Computed values

crystal  case  functional  remark  detachment energy of hydrogen as a free atom, with the charge state staying at 0 [eV]
complex of a Ga vacancy and added H near the a-SiO₂/a-InGaZnO₄ heterointerface  2.6 Å deep in a-InGaZnO₄, measured from interface 1  HSE06 hybrid DFT  one site in one model; not checked against measurements  5.22